Within SCAN, NbW4CrN6 (space group P-6m2, No. 187) (spins ferromagnetic) is found to have a DOS within ~0.4 eV of E_F of 0.622 states/eV per atom and a maximum spin magnetic moment on a single atom of 0.000 μ_B.